Simulation summary

DFT-r2SCAN predicts that Rh₂TaSn (I4/mmm) has a volume dependence of the magnetic moment, ∂ln m/∂ln V of 7.77 and an incompressibility K of 220 GPa.